Simulation summary

Compound & Space group & System & Method & Mean atomic volume [A^3/atom] \\
\hline
BaCaAg2As2 & P-3m1 & +1.5% uniaxial strain along [11-20] & PET-OMat-S (machine-learned potential) & 25.6 \\